First-principles data

formula  space group  system  theory  average nearest-neighbor outward relaxation at the defect site [angstrom]  maximum atomic displacement in the host lattice [angstrom]
NbVO$_{4}$  P$\bar{4}$2$_{1}$m, No. 113  neutral vacancy on the vanadium sublattice, 24-site supercell  GGA-PBEsol  0.166  0.275
FeNbSb  F$\bar{4}$3m, No. 216  neutral vacancy on the antimony sublattice, 24-site supercell  GGA-PBEsol  0.001  0.023
CrMo$_{2}$WN$_{4}$  P$\bar{3}$m1, No. 164  neutral vacancy on the nitrogen sublattice (next to 3 Cr and 3 Mo), 32-site supercell  GGA-PBE  0.033  0.073
Mo$_{4}$Se$_{3}$Te$_{5}$  Cm, No. 8  neutral vacancy on the selenium sublattice (site 2 of 3), 24-site supercell  rVV10  -0.061  0.093
Cu$_{3}$Ca$_{2}$Ba$_{2}$HgO$_{8}$  P4/mmm, No. 123  neutral vacancy on the calcium sublattice, 32-site supercell  GGA-PBE  0.122  0.232
ZrTiO4  I-4m2  neutral Ti-on-Zr antisite, under +1.6% of biaxial strain in the (001) plane, 30-atom cell  GGA-PBE  -0.107  0.127
In$_{2}$PAs  Pmm2, No. 25  neutral vacancy on the indium sublattice (site 6 of 6), 24-site supercell  GGA-PBEsol  -0.590  0.615
LaYNb2O8  C2  neutral Y-on-Nb antisite (site 1 of 2), 24-atom cell  GGA-PBEsol  0.274  0.341
In$_{5}$P$_{2}$As$_{3}$  Cm, No. 8  neutral vacancy on the arsenic sublattice (site 2 of 3), 30-site supercell  GGA-PBE  -0.221  0.395
ZnMgO$_{2}$  R$\bar{3}$m, No. 166  neutral magnesium antisite on the zinc site, 64-site supercell  GGA-PBEsol  -0.019  0.020
La2MnFeSi2  P-4m2  neutral Mn vacancy, 24-atom cell  GGA-PBE  -0.243  0.306
GeSi$_{4}$C$_{5}$  R3m, No. 160  neutral silicon antisite on the carbon site (site 3 of 5), 40-site supercell  GGA-PBE  0.215  0.322
2H-MoS$_{2}$  -  neutral sulfur antisite on the molybdenum site, 24-site supercell  PBE+D3(BJ)  0.018  0.053
In$_{4}$Se$_{3}$S  P3m1, No. 156  neutral vacancy on the selenium sublattice (site 1 of 3), 32-site supercell  r2SCAN+D3(BJ)  -0.251  0.256
Pt$_{3}$LaSi  Pm, No. 6  neutral vacancy on the silicon sublattice, 30-site supercell  r²SCAN  -0.103  0.125
Al$_{3}$MgB$_{8}$  Pmmm, No. 47  neutral vacancy on the aluminum sublattice (site 2 of 2), 48-site supercell  GGA-PBEsol  0.009  0.098
Al$_{2}$InN$_{2}$P  P3m1, No. 156  neutral vacancy on the nitrogen sublattice (next to 3 Al and 1 In), 24-site supercell  r²SCAN  0.070  0.362
BiSbSeTe$_{2}$  P1, No. 1  neutral vacancy on the tellurium sublattice (site 4 of 4), 30-site supercell  GGA-PBEsol  -0.127  0.669
WTaN$_{2}$  Imm2, No. 44  neutral vacancy on the tungsten sublattice, 32-site supercell  GGA-PBEsol  0.077  0.112
cubic RbCdF3  Pm-3m  neutral Rb vacancy, 40-atom cell  GGA-PBEsol  0.161  0.161
TiSiN$_{2}$O  Cc, No. 9  neutral vacancy on the silicon sublattice, 30-site supercell  GGA-PBEsol  0.307  1.033
Au3AgIn  P3m1  neutral In-on-Au antisite (next to 3 Ag, 6 Au and 2 In), 30-atom cell  DFT-LDA  0.046  0.565
Al$_{3}$ScO$_{6}$  R3, No. 146  neutral scandium antisite on the aluminum site (site 1 of 3), 40-site supercell  GGA-PBE  0.118  0.146
Ga$_{4}$P$_{2}$AsSb  R3m, No. 160  neutral phosphorus antisite on the arsenic site, 32-site supercell  GGA-PBE  -0.058  0.067
Hg$_{2}$Cd$_{3}$S$_{5}$  R3m, No. 160  neutral sulfur antisite on the mercury site (site 2 of 2), 30-site supercell  r²SCAN  -0.028  0.556
Chevrel-phase Mo$_{6}$LaS$_{8}$  -  neutral lanthanum antisite on the molybdenum site, 30-site supercell  GGA-PBE  0.099  0.828
Ge2SiN4  Pm  neutral Ge vacancy (site 4 of 4), 28-atom cell  GGA-PBEsol  0.001  0.222
ZrZn$_{4}$P$_{2}$As$_{2}$  P4/mmm, No. 123  neutral zinc antisite on the zirconium site, 36-site supercell  GGA-PBE  0.017  0.182
AlGaP$_{2}$  R3m, No. 160  neutral aluminum antisite on the phosphorus site (next to 1 Al and 3 Ga), 28-site supercell  GGA-PBE  0.121  0.187
Al$_{3}$Ga$_{2}$InN$_{6}$  Cm, No. 8  neutral vacancy on the aluminum sublattice (site 1 of 3), 36-site supercell  GGA-PBE  0.237  0.291
InGa3TeSe3  P3m1  neutral Se vacancy (site 1 of 3), under -2.4% of biaxial strain in the (0001) plane (on the ordered crystal's own axes), 32-atom cell  PBE+D3(BJ)  -0.174  0.176
Mo$_{2}$Nb$_{2}$Se$_{5}$Te$_{3}$  Pm, No. 6  neutral vacancy on the molybdenum sublattice (site 1 of 2), 24-site supercell  PBE+D3(BJ)  -0.038  0.325